Calculations on a neutral Cu vacancy (V_{Cu}) in ScCu4ZnAl2 in P4/mmm, No. 123 (32-atom cell, from the pure elements) with PET-OMAD-S (machine-learned potential) yield an energy of formation of 0.5 eV.